Simulation summary

## F dopant at the O site of amorphous In-Ga-O with cation ratio In:Ga = 1:5, in place of an O atom that had two Ga neighbors at 1.87 and 1.89 Å and one In neighbor at 2.13 Å
r2SCAN results
remark: a learned potential made the glass; not checked against measurements; one site in one model
Fermi level, counted upwards from the conduction band minimum, at which the ion takes two electrons and parts into a neutral O vacancy and a distant ion (charge +1): 0.61 eV

## Cl on O's site in amorphous InGaZnO4 of low density (5.53 g/cm³), at an O site originally bonded to Ga at 1.87 Å, In at 2.11 Å, In at 2.24 Å, In at 2.42 Å
r2SCAN results
remark: a learned potential made the glass; not checked against measurements; one site in one model; includes a lasting rearrangement of the glass
Fermi level, counted upwards from the conduction band minimum, at which the ion takes two electrons and parts into a neutral O vacancy and a distant ion (charge +1): 0.45 eV

## Cl dopant at the O site of amorphous In-Zn-O with cation ratio In:Zn = 1:2, O site originally coordinated by two Zn at 1.95 and 2.03 Å and two In at 2.12 and 2.51 Å
r2SCAN results
remark: a learned potential made the glass; not checked against measurements; one site in one model
Fermi level, counted upwards from the conduction band minimum, at which the ion takes two electrons and parts into a neutral O vacancy and a distant ion (charge +1): 1.07 eV

## Cl dopant at the O site of amorphous Ga-Zn-O with cation ratio Ga:Zn = 1:1, O site originally coordinated by two Ga at 1.92 and 1.96 Å and two Zn at 2.00 and 2.21 Å
HSE06 results
remark: a learned potential made the glass; not checked against measurements; one site in one model
Fermi level, counted upwards from the conduction band minimum, at which the ion takes two electrons and parts into a neutral O vacancy and a distant ion (charge +1): 0.71 eV

## F on O's site in amorphous In-Ga-Zn oxide (In:Ga:Zn = 4:1:1), at an O site originally bonded to In at 2.07 Å, In at 2.10 Å, In at 2.23 Å
HISS results
remark: a learned potential made the glass; not checked against measurements; one site in one model; includes a lasting rearrangement of the glass
Fermi level, counted upwards from the conduction band minimum, at which the ion takes two electrons and parts into a neutral O vacancy and a distant ion (charge +1): 0.54 eV

## F on O's site in amorphous In-Ga-Zn oxide (In:Ga:Zn = 2:1:2), at an O site originally bonded to Zn at 2.03 Å, Zn at 2.08 Å, In at 2.11 Å, In at 2.25 Å
HSE06 results
remark: a learned potential made the glass; not checked against measurements; one site in one model; includes a lasting rearrangement of the glass
Fermi level, counted upwards from the conduction band minimum, at which the ion takes two electrons and parts into a neutral O vacancy and a distant ion (charge +1): 0.68 eV

## F occupying the oxygen site in amorphous 4:2:3 In-Ga-Zn oxide, average over sites
HISS results
remark: a learned potential made the glass; not checked against measurements; some of the neutral vacancies are shallow in r2SCAN, and may ionise in a larger cell
Fermi level, counted upwards from the conduction band minimum, at which the ion takes two electrons and parts into a neutral O vacancy and a distant ion (charge +1): 0.42 eV

## Cl occupying the oxygen site in amorphous 2:3:1 In-Ga-Zn oxide, O site originally coordinated by two Ga at 1.94 and 2.06 Å and two In at 2.23 and 2.37 Å
HSE06 (relaxed in HSE06) results
remark: a learned potential made the glass; not checked against measurements; one site in one model
Fermi level, counted upwards from the conduction band minimum, at which the ion takes two electrons and parts into a neutral O vacancy and a distant ion (charge +1): 0.79 eV

## F dopant at the O site of amorphous In-Ga-O with cation ratio In:Ga = 1:1, in place of an O atom that had two Ga neighbors at 1.84 and 1.86 Å and one In neighbor at 2.08 Å
r2SCAN results
remark: a learned potential made the glass; not checked against measurements; one site in one model
Fermi level, counted upwards from the conduction band minimum, at which the ion takes two electrons and parts into a neutral O vacancy and a distant ion (charge +1): 0.86 eV